Calculated properties

KNa₄Ag₃F₁₂ (Im3̄, #204) by r²SCAN → Ag-4d N(E_F) per eV per Ag atom 2.26, F-2p N(E_F) per eV per F atom 0.68
RhAuAl₂ (P4/mmm, #123) by r²SCAN → Rh-4d N(E_F) per eV per Rh atom 0.59, Au-5d N(E_F) per eV per Au atom 0.079, Al-3p N(E_F) per eV per Al atom 0.23
NdOs₄P₁₂ skutterudite by r²SCAN → Nd-5d N(E_F) per eV per Nd atom 0.084, Os-5d N(E_F) per eV per Os atom 0.32, P-3p N(E_F) per eV per P atom 0.24
Co₂₁Sn₂B₆ (Fm3̄m, #225) by r²SCAN → Co-3d N(E_F) per eV per Co atom 1.10, Sn-5s N(E_F) per eV per Sn atom 0.077, Sn-5p N(E_F) per eV per Sn atom 0.22, B-2p N(E_F) per eV per B atom 0.26